First-principles data

Q: What does harmonic transition-state theory on rev-vdW-DF2 give for the reaction Ru(tmm)(CO)3* → Ru(tmm)(CO)2* + CO* on Ru(0001) precovered with 1.9 tmm per nm² (1.59 nm² cell, tmm: trimethylenemethane) (remark: this method missed its lab check on clean surfaces' barriers; may be too fast, as any rise to the separated fragments isn't counted)?
A: The log10 of the forward rate constant in s⁻¹ at 200 °C is 11.4, the log10 of the forward rate constant in s⁻¹ at 300 °C is 11.7, the log10 of the forward rate constant in s⁻¹ at 400 °C is 11.8 and the log10 of the reactive sticking probability at 300 °C, assuming no blocking by the layer is 0.0.

Task: estimate the harmonic transition-state theory on RPBE//rev-vdW-DF2 result for the reaction NH2NH* → NH2N* + H* on Mo(111).
Answer: log10 of the forward rate constant in s⁻¹ at 200 °C 1.6, log10 of the forward rate constant in s⁻¹ at 300 °C 3.6, log10 of the forward rate constant in s⁻¹ at 400 °C 5.0 and lg(k$_{rev}$/s⁻¹) at 300 °C, site-normalised, unit coverages 1.2

Q: What does harmonic transition-state theory on rev-vdW-DF2 give for SiF$_2$* → SiF* + F* on the Si-terminated CoSi$_2$(111) surface (remark: this method missed its lab check on barriers)?
A: The log10 of the forward rate constant in s⁻¹ at 200 °C is 1.9, the log10 of the forward rate constant in s⁻¹ at 300 °C is 3.8, the log10 of the forward rate constant in s⁻¹ at 400 °C is 5.1, the lg(k$_{rev}$/s⁻¹) at 300 °C, site-normalised, unit coverages is 6.4 and the log10 of the reaction probability per gas-surface collision at 300 °C is 0.0.

Task: estimate the harmonic transition-state theory on RPBE//rev-vdW-DF2 result for SiBr$_4$* → SiBr$_3$* + Br* on the Si-terminated C54-TiSi$_2$(111) surface (remark: the reactant is unbound in this method, so this means little).
Answer: log10 of the forward rate constant in s⁻¹ at 200 °C 6.2, log10 of the forward rate constant in s⁻¹ at 300 °C 7.3 and log10 of the forward rate constant in s⁻¹ at 400 °C 8.1

Task: estimate the harmonic transition-state theory on rev-vdW-DF2 result for CH$_2$CCHCCH$_2$(ads) → CH$_2$CCHCCH(ads) + H(ads) on NiAl(110) with mixed Al/Ni termination (remark: this method missed its lab check on barriers).
Answer: log10 of the forward rate constant in s⁻¹ at 200 °C 3.1, log10 of the forward rate constant in s⁻¹ at 300 °C 4.9, log10 of the forward rate constant in s⁻¹ at 400 °C 6.1 and lg(k$_{rev}$/s⁻¹) at 300 °C, site-normalised, unit coverages 6.1

Q: What does harmonic transition-state theory on optB88-vdW//rev-vdW-DF2 give for the reaction Ti(N(CH3)2)3Cp(NH)* → Ti(N(CH3)2)2Cp(NH)* + N(CH3)2* on N/Ti-terminated TiN(100) (remark: the same calculation in rev-vdW-DF2 missed its lab check on barriers)?
A: The log10 of the forward rate constant in s⁻¹ at 200 °C is 12.6, the log10 of the forward rate constant in s⁻¹ at 300 °C is 12.6, the log10 of the forward rate constant in s⁻¹ at 400 °C is 12.6 and the lg(k$_{rev}$/s⁻¹) at 300 °C, site-normalised, unit coverages is -1.6.

Task: estimate the harmonic transition-state theory on rev-vdW-DF2 result for the reaction RhCp(CO)2* → RhCp(CO)* + CO* on Rh(111) precovered with 5.7 NH per nm² (lateral cell area: 1.57 nm²) (remark: this method missed its lab check on clean surfaces' barriers; may be too fast, as any rise to the separated fragments isn't counted).
Answer: log10 of the forward rate constant in s⁻¹ at 200 °C 9.9, log10 of the forward rate constant in s⁻¹ at 300 °C 10.5, log10 of the forward rate constant in s⁻¹ at 400 °C 10.9 and log10 of the reactive sticking probability at 300 °C, assuming no blocking by the layer 0.0

Q: What does harmonic transition-state theory on optB88-vdW//rev-vdW-DF2 give for CHCHCHO* → CCHCHO* + H* on Cu(111) (remark: the same calculation in rev-vdW-DF2 missed its lab check on barriers)?
A: The log10 of the forward rate constant in s⁻¹ at 200 °C is 3.2, the log10 of the forward rate constant in s⁻¹ at 300 °C is 4.9, the log10 of the forward rate constant in s⁻¹ at 400 °C is 6.1 and the lg(k$_{rev}$/s⁻¹) at 300 °C, site-normalised, unit coverages is 7.7.

Task: estimate the harmonic transition-state theory on r2SCAN+rVV10//rev-vdW-DF2 result for CHCF$_2$* → CCF$_2$* + H* on Ir(111) (remark: the same calculation in rev-vdW-DF2 missed its lab check on barriers).
Answer: log10 of the forward rate constant in s⁻¹ at 200 °C 10.8, log10 of the forward rate constant in s⁻¹ at 300 °C 11.2, log10 of the forward rate constant in s⁻¹ at 400 °C 11.5 and lg(k$_{rev}$/s⁻¹) at 300 °C, site-normalised, unit coverages 7.6

Q: What does harmonic transition-state theory on optB88-vdW//rev-vdW-DF2 give for the reaction CHC* → CH* + C* on N-terminated ε-TaN(10-11) (remark: the same calculation in rev-vdW-DF2 missed its lab check on barriers)?
A: The log10 of the forward rate constant in s⁻¹ at 200 °C is -11.3, the log10 of the forward rate constant in s⁻¹ at 300 °C is -7.0, the log10 of the forward rate constant in s⁻¹ at 400 °C is -3.9 and the lg(k$_{rev}$/s⁻¹) at 300 °C, site-normalised, unit coverages is -7.3.

Q: What does harmonic transition-state theory on rev-vdW-DF2 give for dissociation of adsorbed SiH$_2$N(CH$_3$)$_2$ into adsorbed SiHN(CH$_3$)$_2$ and an adsorbed H atom on Si-terminated IrSi(011) (axes b < a < c) (remark: this method missed its lab check on barriers)?
A: The log10 of the forward rate constant in s⁻¹ at 200 °C is 7.8, the log10 of the forward rate constant in s⁻¹ at 300 °C is 8.8, the log10 of the forward rate constant in s⁻¹ at 400 °C is 9.4 and the lg(k$_{rev}$/s⁻¹) at 300 °C, site-normalised, unit coverages is 6.7.

Task: estimate the harmonic transition-state theory on r2SCAN+rVV10//rev-vdW-DF2 result for the reaction SiClI2* → SiClI* + I* on Si-terminated PtSi(011) (axes b < a < c) (remark: the same calculation in rev-vdW-DF2 missed its lab check on barriers; a bond is so stretched that an adsorbate may be little more than its pieces; further bonds break past the saddle).
Answer: log10 of the forward rate constant in s⁻¹ at 200 °C 12.0, log10 of the forward rate constant in s⁻¹ at 300 °C 12.1 and log10 of the forward rate constant in s⁻¹ at 400 °C 12.2